Simulation summary

UCe2Na3Se6 (space group No. 12) by r²SCAN+rVV10 -> mean Bader charge on sodium atoms 0.86 e, mean Bader charge on cerium atoms 1.78 e, mean Bader charge on uranium atoms 1.86 e, mean Bader charge on selenium atoms -1.33 e
InAuRb2Br6 (space group No. 1) by r²SCAN+rVV10 -> mean Bader charge on rubidium atoms 0.87 e, mean Bader charge on gold atoms 0.17 e, mean Bader charge on indium atoms 1.49 e, mean Bader charge on bromine atoms -0.57 e
InZr4C3 (space group No. 194) by r2SCAN -> mean Bader charge on zirconium atoms 1.81 e, mean Bader charge on indium atoms -0.96 e, mean Bader charge on carbon atoms -2.10 e
FeBO3 (space group No. 62) by r²SCAN+U -> mean Bader charge on iron atoms 2.00 e, mean Bader charge on boron atoms 2.42 e, mean Bader charge on oxygen atoms -1.48 e
Ga2CuNi2 (space group No. 127) by r2SCAN -> mean Bader charge on nickel atoms -0.40 e, mean Bader charge on copper atoms 0.09 e, mean Bader charge on gallium atoms 0.35 e
La4CaN4 (space group No. 87) by r2SCAN -> mean Bader charge on calcium atoms 1.35 e, mean Bader charge on lanthanum atoms 1.60 e, mean Bader charge on nitrogen atoms -1.85 e
Hf2SbTe2 (space group No. 166) by r²SCAN+rVV10 -> mean Bader charge on hafnium atoms 1.67 e, mean Bader charge on antimony atoms -1.55 e, mean Bader charge on tellurium atoms -0.89 e
AuMo2Hf3 (space group No. 123) by r2SCAN -> mean Bader charge on hafnium atoms 1.23 e, mean Bader charge on molybdenum atoms -1.10 e, mean Bader charge on gold atoms -1.48 e
La6As2PTe3 (space group No. 12) by r²SCAN+rVV10 -> mean Bader charge on lanthanum atoms 1.59 e, mean Bader charge on arsenic atoms -1.80 e, mean Bader charge on phosphorus atoms -1.90 e, mean Bader charge on tellurium atoms -1.35 e
RhYB4 (space group No. 139) by r2SCAN -> mean Bader charge on yttrium atoms 1.92 e, mean Bader charge on rhodium atoms -0.50 e, mean Bader charge on boron atoms -0.36 e
Y6InSe5 (space group C2/m) by r²SCAN+rVV10 -> mean Bader charge on yttrium atoms 1.69 e, mean Bader charge on indium atoms -2.08 e, mean Bader charge on selenium atoms -1.61 e
IrRh9Mn2 (space group No. 123) by r2SCAN -> mean Bader charge on manganese atoms 0.90 e, mean Bader charge on rhodium atoms -0.19 e, mean Bader charge on iridium atoms -0.13 e
Li2BaMg2Si2 (space group R-3m) by r2SCAN -> mean Bader charge on lithium atoms 0.84 e, mean Bader charge on barium atoms 1.23 e, mean Bader charge on magnesium atoms 1.48 e, mean Bader charge on silicon atoms -2.94 e
MnCs2SiO4 (space group No. 36) by r²SCAN+U -> mean Bader charge on cesium atoms 0.85 e, mean Bader charge on manganese atoms 1.45 e, mean Bader charge on silicon atoms 3.29 e, mean Bader charge on oxygen atoms -1.61 e
In2PtMg (space group No. 63) by r2SCAN -> mean Bader charge on magnesium atoms 1.57 e, mean Bader charge on platinum atoms -1.95 e, mean Bader charge on indium atoms 0.19 e
TiHf3Sr4O12 (space group No. 2) by r2SCAN -> mean Bader charge on strontium atoms 1.62 e, mean Bader charge on hafnium atoms 2.68 e, mean Bader charge on titanium atoms 2.36 e, mean Bader charge on oxygen atoms -1.41 e